Calculated properties

Q: What does rev-vdW-DF2 give for CHOH on acac-precovered Mo(321) (1.8 acac/nm²) (1.67 nm² cell, acac: acetylacetonate) (remark: the layer has a lower arrangement that the search missed)?
A: The shortest bond from adsorbate C to surface Mo is 2.10 Å, the shortest bond from adsorbate O to surface Mo is 2.30 Å, the C-H bond length within the adsorbate is 1.10 Å, the C-O bond length within the adsorbate is 1.46 Å and the O-H bond length within the adsorbate is 0.99 Å.